amorphous InGaZnO4 of low density (5.24 g/cm³), In atom (with a share of the trapped electrons; neighbours O at 2.16, 2.21, 2.29 and 2.62 Å; nearest metal Zn at 3.09 Å; 3.19 Å from the defect) at an O vacancy holding one H (charge -1; as H on metal; the missing O was bonded to 1 In, 1 Ga and 1 Zn; nearest metals Ga at 1.7 Å, Zn at 1.9 Å, Zn at 2.9 Å, In at 3.2 Å and In at 3.6 Å) by LAK on r²SCAN geometries (remark: such values missed their lab check, which had only other elements; a learned potential made the glass; it may ionize in a larger cell; metals trap two of the electrons, and in HSE06 such forms are almost never as stable as charge +1) -> C_Q(¹¹⁵In) -138 MHz, electric-field-gradient (EFG) asymmetry η 0.54
a-In-Ga-O (cation ratio In:Ga = 3:1), In atom (bonded to 5 O; 3.72 Å from the defect) at an O vacancy holding two H (charge +2; as one H on metal and a hydroxyl; the missing O was bonded to 3 In; nearest metals In at 1.8 Å, In at 2.2 Å, In at 2.3 Å, In at 3.7 Å and In at 3.7 Å) by r2SCAN (remark: such values missed their lab check, which had only other elements; a learned potential made the glass) -> C_Q(¹¹⁵In) 128 MHz, electric-field-gradient (EFG) asymmetry η 0.46
a-In-Zn-O (cation ratio In:Zn = 1:1), In atom (bonded to 6 O; 3.94 Å from the defect) at an O vacancy (charge 0; the missing O was bonded to 3 In and 1 Zn; nearest metals Zn at 1.9 Å, In at 2.1 Å, In at 2.2 Å, In at 2.7 Å and Zn at 3.3 Å) by r2SCAN (remark: such values missed their lab check, which had only other elements; a learned potential made the glass; the structure isn't a minimum in HSE06; it may ionize in a larger cell) -> C_Q(¹¹⁵In) -174 MHz, electric-field-gradient (EFG) asymmetry η 0.23
amorphous In2O3, In atom (bonded to 6 O; 3.21 Å from the defect) at interstitial H (charge +1; as a hydroxyl; nearest metals In at 2.5 Å, In at 2.5 Å, In at 2.7 Å, In at 2.8 Å and In at 2.9 Å) by r2SCAN (remark: such values missed their lab check, which had only other elements; a learned potential made the glass; the sign means little, as η is near 1) -> C_Q(¹¹⁵In) -118 MHz, electric-field-gradient (EFG) asymmetry η 0.91
amorphous phase of In-Ga-Zn-O with 4:2:3 cation stoichiometry, In atom (bonded to 6 O at 2.03 to 2.33 Å), pristine structure from quench run 4 by HSE06 on r²SCAN geometries (remark: such values missed their lab check, which had only other elements; a learned potential made the glass) -> C_Q(¹¹⁵In) 285 MHz
amorphous phase of In-Ga-Zn-O with 2:3:1 cation stoichiometry, In atom (bonded to 5 O; 3.57 Å from the defect) at interstitial H (charge +1; as a hydroxyl; nearest metals Ga at 2.6 Å, In at 2.6 Å, Ga at 2.7 Å, In at 2.8 Å and In at 3.0 Å) by HSE06 on r²SCAN geometries (remark: such values missed their lab check, which had only other elements; a learned potential made the glass) -> C_Q(¹¹⁵In) -212 MHz
amorphous phase of In-Ga-Zn-O with 3:1:2 cation stoichiometry, In atom (bonded to 5 O; 3.54 Å from the defect) at interstitial H (charge -1; as H on metal; nearest metals Ga at 1.6 Å, In at 2.2 Å, Zn at 3.2 Å, Zn at 3.3 Å and Zn at 3.3 Å) by HSE06 on r²SCAN geometries (remark: such values missed their lab check, which had only other elements; a learned potential made the glass; usually not the lowest form at this charge; the sign means little, as η is near 1) -> C_Q(¹¹⁵In) -210 MHz
a-In-Ga-O (cation ratio In:Ga = 1:1), In atom (bonded to 6 O at 2.14 to 2.23 Å), pristine structure from quench run 3 by r2SCAN (remark: such values missed their lab check, which had only other elements; a learned potential made the glass; the sign means little, as η is near 1) -> C_Q(¹¹⁵In) -102 MHz, electric-field-gradient (EFG) asymmetry η 0.93